Simulation summary

At the DFT (r2SCAN) level, a hafnium substitutional on titanium (Hf_{Ti}) in Ti2NbTa2C5 [R-3m, No. 166] (substitution level 1/8) shows a density of states within about 0.4 eV of the Fermi level of 0.280 states/eV per atom. At the DFT (PBEsol) level, a neutral aluminum interstitial (Al_{i}) in Ga3Al3N5P [Cm, No. 8] (36-atom supercell) shows a density of states within about 0.4 eV of the Fermi level of 0.132 states/eV per atom. According to DFT (r2SCAN), a neutral vacancy on the copper sublattice (V_{Cu}) (site 3 of 3) in NiCu3Al6 [P3m1, No. 156] (30-atom supercell) has a density of states within about 0.4 eV of the Fermi level of 0.230 states/eV per atom. At the hybrid DFT (HSE06) level, an arsenic substitutional on selenium (As_{Se}) (site 1 of 5) in Pt4SSe5Te2 [P3m1, No. 156] (substitution level 1/15) shows a density of states within about 0.4 eV of the Fermi level of 0.159 states/eV per atom.